DFT results

[r2SCAN with spin–orbit coupling] Ni2Co7Zr3 (space group #166): magnetic anisotropy constant = 0.39 MJ/m³, magnetic anisotropy energy = 0.055 meV per magnetic atom, magnetic anisotropy field = 1.5 T, magnetic hardness parameter = 1.10, bound on the energy product = 80 kJ/m³
[r2SCAN with spin–orbit coupling] Ir6CrW (space group #187): magnetic anisotropy constant = -4.34 MJ/m³, magnetic anisotropy energy = -3.1 meV per magnetic atom